amorphous InGaZnO4 (cooled at 270 K/ps), Ga atom (bonded to 4 O at 1.78 to 1.90 Å), defect-free, quenched sample 5
functional: r2SCAN
remark: such values missed their lab check; a learned potential made the glass
C_Q (e²qQ/h) of ⁷¹Ga: -21.8 MHz
electric-field-gradient (EFG) asymmetry η: 0.46